Computed values

P21/c Hf0.5Zr0.5O2 with 6.25% of the cations replaced by Sn (epitaxial constraint: polar phase (111), biaxial strain -2%, orientation of lowest energy for this phase, 1 SQS, Hf15Zr15Sn2O64) was studied in r2SCAN+rVV10 (remark: the monoclinic phase is strongly distorted), where its effective CN of Sn equals 5.8, its mean bond distance of Sn to its bonded neighbours equals 2.062 Å, its effective CN of Hf equals 6.4, its mean bond distance of Hf to its bonded neighbours equals 2.110 Å, its effective CN of Zr equals 6.3 and its mean bond distance of Zr to its bonded neighbours equals 2.120 Å.

Within DFT-r2SCAN, the complex formed by aluminum incorporated on the germanium sublattice and an oxygen vacancy in alpha-quartz germanium dioxide (P3121) (energetically preferred configuration in each charge state) (remark: not checked against measurements) is found to have a relaxation volume (charge state +1, electron reservoir at the VBM) of -8.2 Å³, a defect relaxation volume in charge state +1 at EF = E_CBM of -1.6 Å³, a strain derivative of the defect formation energy, dE_f/dε, for biaxial tension in the (001) plane, q = +1, EF at the VBM of 62 meV/%, a lowest slope of formation energy vs. tensile strain among defect orientations, uniaxial stress along [100], charge +1, Fermi level at the valence band maximum of -64 meV/% and a maximum strain derivative of the defect formation energy over orientations, uniaxial tension along [100], charge state +1, Fermi level at the VBM of 83 meV/%.

Within DFT (LDA), an antiparallel bilayer of MgI2 sliding from AbC AcB to AbC BaC stacking (sites lettered from the bottom, anions in capitals) (remark: not checked against measurements) is found to have a monolayer 2D elastic constant C11 of 33.8 N/m and a monolayer 2D elastic constant C12 of 8.8 N/m.

the reaction cyclo[CCCHCHCH]* → CCHCHCHC* on Rh(100) was studied in r2SCAN+rVV10//rev-vdW-DF2 (remark: not checked against measurements), where its ΔE of reaction with adsorbates at infinite separation equals -0.91 eV.

Within RPBE//rev-vdW-DF2, hydrogen transfer to the surface (SiH3N(CH3)2* → SiH2N(CH3)2* + H*) on Si-terminated NbSi2(10-12) with an initial Si adatom density of 13.7 nm⁻² (A = 1.53 nm²) (remark: the surface itself rearranges; the layer has a lower arrangement that the search missed; the barrier may be too high, as the path starts above the reactants' lowest state) is found to have a transition-state energy relative to the adsorbed reactant of 0.73 eV.

Within RPBE//rev-vdW-DF2, the elementary step SiH3Cl* → SiH3* + Cl* on the Cl-precovered (9.2 per nm²) Si-terminated TaSi2(10-12) surface (A = 1.53 nm²) (remark: not checked against measurements; the surface itself rearranges; the layer rearranges into a lower form than its reference; the layer rearranges into a higher form than its reference, and a lower one may exist; an adsorbed state may be short-lived; the layer has a lower arrangement that the search missed; may include a further rebuilding of the surface; the layer is metastable) is found to have a ΔE of reaction with adsorbates at infinite separation of 2.82 eV.

Si2H6 on Si-terminated CoSi2(111) with 0.7 iPr-DAD nm⁻² preadsorbed (1.49 nm² cell, iPr-dad: 1,4-diisopropyl-1,4-diazabutadiene) was studied in optB88-vdW//rev-vdW-DF2 (remark: the same calculation in rev-vdW-DF2 missed its lab check on clean surfaces; the clean surface's cell may differ in width), where its weakening of adsorption relative to the clean surface (positive if weaker) equals -0.15 eV.

a stepped Ag(100) surface with a single Nb adatom at a close-packed step was studied in DFT-PBEsol (remark: the same calculation in r2SCAN+rVV10 missed its lab check on barriers; the adatom is metastable, as it's lower once it enters or rearranges the surface), where its hopping activation energy on the upper side of the step, on the terrace equals 0.723 eV, its activation energy for adatom hopping along the foot of the step equals 0.431 eV, its step-descent barrier by hopping, from the upper step edge equals 1.191 eV, its saddle-point energy for hopping down the step relative to the terrace-diffusion saddle point equals 0.544 eV, its step-descent barrier by exchange, from the upper step edge equals 0.318 eV and its Ehrlich–Schwoebel barrier for exchange (step-descent saddle energy minus terrace saddle energy) equals -0.328 eV.

Cleavage on the (001) plane of TiGe2 (Fddd) (C54 structure, axes b < a < c, cut between atomic planes 2.19 Å apart, with Ti and Ge outermost on both sides) was studied in DFT-r2SCAN (remark: not checked against measurements; the slab may have begun to change phase, so it may depend on the thickness), where its work of cleavage into two relaxed (1×1) surfaces equals 3.31 J/m².

the elementary step MoBr4* + * → MoBr3* + Br* on Mo5Si3(110) with Si termination was studied in rev-vdW-DF2 (remark: this method puts whole depositions too far uphill), where its ΔE of reaction with adsorbates at infinite separation equals -2.21 eV.

A surface Hf atom (bonded to 6 O, and to O of the adsorbate; 0.9 Å below the adsorbate-free surface's top heavy atom; one of 3 alike) beside reacted dicobalt hexacarbonyl tert-butylacetylene (rearranged) on bare monoclinic HfO2(-111) (coverage 0.76 per nm²) was studied in r2SCAN on r2SCAN+rVV10 geometries (remark: other products may be lower), where its Bader atomic charge q(Hf) in the electronic ground state equals 2.65 e and its range of initial-state Hf 4f7/2 core-level shifts among like atoms (max − min) equals 0.17 eV.

The V_Al–B complex in cubic purple plague (Fm-3m) (B with 7 Al and 1 Au neighbors, one Au leaving its site to form the antisite Au_Al) was studied in RPBE on rescaled r2SCAN geometries (remark: not checked against measurements; the lowest interstitial has a host atom off its site, which may take a high barrier to reach), where its interstitial B–vacancy binding energy without zero-point correction (positive = attractive) equals 2.07 eV and its B–vacancy binding energy (relative to interstitial B, positive for attraction, with r2SCAN ZPE correction) equals 2.07 eV.

Within PBEsol ΔSCF on r2SCAN+rVV10 geometries, an O atom (bonded to H and C, and to La of the surface; donating an H bond to O) of intact adsorbed iPrOH on adsorbate-free hexagonal La2O3(0001) (adsorption density 0.83 nm⁻²) (remark: its lab check passed, but had no case like this; the substrate's O line converged slowly; a little less sure, as it converged slowly) is found to have an EB(O 1s) − EB(substrate O 1s) of 3.29 eV.

Cl on O's site in amorphous Ga-Zn oxide (Ga:Zn = 5:1) (at an O site originally bonded to Ga at 1.83 Å, Ga at 1.84 Å, Ga at 1.92 Å) was studied in DFT-r2SCAN (remark: a learned potential made the glass; not checked against measurements; one site in one model), where its Fermi level, counted upwards from the conduction band minimum, at which the ion takes two electrons and parts into a neutral O vacancy and a distant ion (charge +1) equals -0.42 eV.

the decomposition of (CH3)3CNH2* to CH3C(CH2)(CH3)NH2* + H* on the (0001) surface of ruthenium precovered with ethylbenzene at 1.3 molecules per square nanometer (1.59 nm² cell, PhEt: ethylbenzene) was studied in optB88-vdW//rev-vdW-DF2 (remark: the same calculation in rev-vdW-DF2 missed its lab check on clean surfaces' barriers; any barrier to entering the layer is left out), where its ETS relative to the gas-phase reactant equals -0.50 eV.

An O atom (bonded to 1 In and 2 Ga at 1.82 to 2.09 Å) in amorphous In-Ga oxide (In:Ga = 1:5) (defect-free, quenched sample 6) was studied in DFT-r2SCAN (remark: such values missed their lab check; a learned potential made the glass), where its electric quadrupole coupling constant C_Q of the O-17 nucleus equals 5.99 MHz and its EFG asymmetry parameter η equals 0.38.

Within harmonic transition-state theory on r2SCAN+rVV10//rev-vdW-DF2, the dissociation of adsorbed Si2Cl6 into adsorbed SiCl2SiCl3 and adsorbed Cl on the Si-terminated (011) surface of IrSi (b < a < c setting) precovered with 7.6 Si per nm² (A = 1.57 nm²) (remark: the same calculation in rev-vdW-DF2 missed its lab check on clean surfaces' barriers; may be too fast, as any rise to the separated fragments isn't counted) is found to have a log₁₀ of the forward rate constant kf (s⁻¹) at 200 °C of 9.8, a log₁₀ of the forward rate constant kf (s⁻¹) at 300 °C of 10.2, a log₁₀ of the forward rate constant kf (s⁻¹) at 400 °C of 10.5 and a log10 of the reactive sticking probability at 300 °C of -1.9.

Within r2SCAN+rVV10, strontium and silicon co-doped zinc blende AlN, 8.33 at.% Sr and 8.33 at.% Si on the cation sublattice (unstressed, disorder represented by a single Al40Sr4Si4N48 quasirandom cell) is found to have a Bader charge of Al (average) of 2.48 e, a Bader charge of Si (average) of 3.11 e, a Bader charge of Sr (average) of 1.40 e and a Bader charge of N (average) of -2.45 e.

Within RPBE, S/Zr(0001) (single adatom) (remark: not checked against measurements; the program warned about an electronic state; the slab's magnetism may be an artefact) is found to have an energy change on adsorbing an isolated atom on the surface (negative if bound) of -6.276 eV.

the breaking of the germanium–silicon bond of GeH3-SiH3, a cluster mimicking SiGe, by the F⁻ anion with the NH4⁺ cation in water (3 extra explicit H2O, [preassociated etchant] = 1 M, direct route, no adduct) was studied in r2SCAN-D4/SMD//B3LYP-D4 (remark: this method missed its lab check; rough, as its top isn't a saddle; ωB97M-V's barriers for Ge and SiGe are far above those from measured etch rates), where its Gibbs free energy barrier at 25 °C (largest rise from the reactants or any preceding minimum) equals 170.0 kJ/mol and its log10 of the Eyring rate constant per bond (s⁻¹) at 25 °C and 1 M preassociated etchant equals -17.0.

Within PBEsol ΔSCF on r2SCAN+rVV10 geometries, a Cl atom (in Cl4H3N2Si2; bonded to Si; one of 4 alike) of the adsorbed product of the step N-Si(SiCl3)Cl2* + N2H4 → N-Si(SiCl3)Cl(NHNH2)* + HCl (earlier: Si2Cl6 binds at N-H and loses Cl as HCl; SiCl3 = trichlorosilyl) on β-Si3N4(0001) with 6.0 NH2 and 6.0 NH per nm² (coverage 0.67 per nm²) (remark: not checked against measurements; the product may have lower forms) is found to have a chemical shift ΔEb of the chlorine 2p3/2 binding energy relative to chlorine bonded to silicon in Si2Cl6 vapour of -1.84 eV.

Within a collision-limit estimate on r2SCAN-D4//PBE0-D3(BJ), the gas-phase reaction Ag(hfac)(CNMe) → Ag(hfac) + CNMe (CNMe: methyl isocyanide, hfac: hexafluoroacetylacetonato) (remark: not checked against measurements) is found to have a log₁₀ of the upper-bound high-pressure-limit rate coefficient in s⁻¹ at 200 °C of -1.4 and a log₁₀ of the upper-bound high-pressure-limit rate coefficient in s⁻¹ at 300 °C of 1.9.

The reaction Ge-H* + MgCp2 → Ge-C5H5* + MgH(C5H5) (ligand's swap with surface hydrogen) on H-covered Ge(100)-(2×1) at 1 ML (one H per dimer atom) (surface supercell of 1.28 nm²) was studied in rev-vdW-DF2//r2SCAN+rVV10 (remark: not checked against measurements; no saddle was found), where its activation energy from the adsorbed state equals 1.54 eV and its overall kinetic barrier for reaction and desorption (largest cumulative climb between any state and a later one) equals 1.54 eV.

the gas-phase reaction CH3C(CH3)NCHCH2 → CH3C(CH3)N + CH2CH was studied in ωB97M-V//PBE0-D3(BJ) (remark: not checked against measurements), where its ΔH_rxn at 298 K equals 365.4 kJ/mol.

Within PW6B95-D3(BJ)//ωB97X-D3(BJ), the gas-phase protolysis BBr2OH + H2O → BBr(OH)2 + HBr (remark: the same calculation in ωB97M-V missed its lab check on activation energies) is found to have an enthalpy of the singlet transition state relative to the separated reactants at 298 K of 28.5 kJ/mol.

rock salt GaN with Be on 16.7% of the cation sites and Hf on 16.7% of the cation sites (stress-free, one quasi-random Ga32Be8Hf8N48 cell) was studied in r2SCAN+rVV10 (remark: not checked against measurements), where its a-axis lattice constant equals 4.279 Å.

An ordered monolayer of C6H6O (R-OH → RO* + H*, R = phenyl, H* on a surface anion) on bare tetragonal SrTiO3(001), TiO2-ended (3.3 molecules/nm², 1 per cell) was studied in rev-vdW-DF2 (remark: this kind of calculation missed its lab check; such changes were mostly too negative), where its coating-induced work function change Δφ from the vacuum level shift under flat-band conditions equals -0.32 eV.

the pre-reactive complex for gas-phase ligand exchange between RuHF4 and AlH3 to form RuH2F3 and AlH2F (total spin 3/2) was studied in r2SCAN-D4//ωB97X-D3(BJ) (ωB97X-V for some structures) (remark: not checked against measurements), where its H(298 K) − ΣH(free reactants, 298 K) equals -140.5 kJ/mol.

a-InGaZnO (In:Ga:Zn = 3:2:1) (quenched structure 6, no defects) was studied in HSE06 ΔSCF on r2SCAN geometries (remark: such values missed their lab check; a learned potential made the glass), where its change in the mean O 1s − In 3d binding energy difference relative to crystalline In2O3 equals 0.06 eV, its avg. O 1s − Ga 2p BE separation shift (sample minus β-Ga2O3 crystal) equals -0.40 eV and its change in the mean O 1s − Zn 2p binding energy difference relative to crystalline ZnO equals -0.38 eV.

Within ωB97M-V/SMD//B3LYP-D4, the first transition state in the aqueous cleavage of the Si-N bond of Si(NH2)(OH)2-NH2 (a cluster model of silicon nitride) by two HF (3 further explicit waters, etchant at 1 mol/L, its parts already together, associative path; at this point: Si-F forms) is found to have a WBI(Si–N_leaving) of 0.54, an IAO atomic charge at the Si centre of 1.86 e, a q_IAO(leaving N) of -0.79 e and a Si-F WBO (bond being formed) of 0.13.

Within r2SCAN-D4//ωB97X-D3(BJ), the gas-phase addition WOF4 + HBr → W(OH)BrF4 (remark: not checked against measurements) is found to have a heat of reaction ΔH at 298 K of -12.2 kJ/mol.

The reaction Hf(NMe2)* + F* + Ga(NMe2)3(g) → Hf(NMe2)2* + GaF(NMe2)2(g) at a top Hf atom (originally bonded to 6 F) on amorphous HfOF2 (1.39 nm² cell) was studied in rev-vdW-DF2//r2SCAN+rVV10 (remark: not checked against measurements; one site of one small amorphous model), where its reaction energy of the ligand's uptake equals 0.03 eV.